Calculated properties

We ran the study of doping limits (r2SCAN, against HSE06's band edges) on aluminum monoxycarbide (Al2CO) (space group R-3m) and found that its n-type doping limit below the CBM is 0.93 eV and its EF − EV at the p-type doping limit is 0.50 eV.
When Sr3AlAs3 (strontium aluminum arsenide) (space group Cmce) is calculated with the study of doping limits (r2SCAN+rVV10, against HSE06's band edges), the n-type doping limit below the CBM is -0.041 eV and the EF − EV at the p-type doping limit is 0.00 eV.
We ran the study of doping limits (r2SCAN, against HSE06's band edges) on SrSnN2 (strontium tin nitride) (space group Pna21) and found that its n-type doping limit below the CBM is -0.56 eV, its EF − EV at the p-type doping limit is 0.94 eV and its doping limit (lesser of n-type and p-type) is -0.56 eV.
When half-Heusler lithium zinc arsenide is calculated with the study of doping limits (r2SCAN, against HSE06's band edges), the n-type doping limit below the CBM is 0.70 eV and the EF − EV at the p-type doping limit is -0.47 eV.
When zinc selenide (ZnSe) is calculated with the study of doping limits (r2SCAN, against HSE06's band edges), the n-type doping limit below the CBM is -0.147 eV and the EF − EV at the p-type doping limit is -0.47 eV.
We ran the study of doping limits (r2SCAN+rVV10, against HSE06's band edges) on HgBeS2 (mercury beryllium sulfide) (space group I-42d) and found that its n-type doping limit below the CBM is 0.52 eV and its EF − EV at the p-type doping limit is -0.08 eV.
When GaAl2P3 (gallium aluminum phosphide) (space group Cc) is calculated with the study of doping limits (r2SCAN, against HSE06's band edges), the n-type doping limit below the CBM is -0.58 eV, the EF − EV at the p-type doping limit is -0.19 eV and the doping limit (lesser of n-type and p-type) is -0.58 eV.
When chalcopyrite cadmium tin arsenide (space group I-42d) is calculated with the study of doping limits (r2SCAN, against HSE06's band edges), the n-type doping limit below the CBM is -0.92 eV and the EF − EV at the p-type doping limit is -0.09 eV.
When Ba6CeO8 (space group Fm-3m) is calculated with the study of doping limits (r2SCAN+rVV10, against HSE06's band edges), the n-type doping limit below the CBM is -0.01 eV.
We ran the study of doping limits (r2SCAN, against HSE06's band edges) on Sr2TaN3 (strontium tantalum nitride) (space group C2/c) and found that its n-type doping limit below the CBM is -0.21 eV.
When As2CaP (space group P-1) is calculated with the study of doping limits (r2SCAN+rVV10, against HSE06's band edges), the n-type doping limit below the CBM is -0.67 eV, the EF − EV at the p-type doping limit is -1.29 eV and the larger of the n-type and p-type doping limits is -0.67 eV.
We ran the study of doping limits (r2SCAN, against HSE06's band edges) on silver thiophosphate (Ag3PS4) (space group Pmn21) and found that its n-type doping limit below the CBM is 1.014 eV.
We ran the study of doping limits (r2SCAN, against HSE06's band edges) on ordered In0.5Al0.5N (space group Pna21) and found that its n-type doping limit below the CBM is -1.32 eV, its EF − EV at the p-type doping limit is 0.28 eV and its larger of the n-type and p-type doping limits is 0.28 eV.
When RbErZnTe3 (rubidium erbium zinc telluride) (space group Cmcm) is calculated with the study of doping limits (r2SCAN+rVV10, against HSE06's band edges), the n-type doping limit below the CBM is 0.42 eV and the EF − EV at the p-type doping limit is -0.43 eV.
We ran the study of doping limits (r2SCAN, against HSE06's band edges) on cadmium orthovanadate (Cd3V2O8) (space group Pmc21) and found that its n-type doping limit below the CBM is 0.71 eV and its EF − EV at the p-type doping limit is 2.43 eV.
We ran the study of doping limits (r2SCAN, against HSE06's band edges) on Ba2BrInO3 (space group P4/nmm) and found that its n-type doping limit below the CBM is 0.28 eV and its EF − EV at the p-type doping limit is 0.83 eV.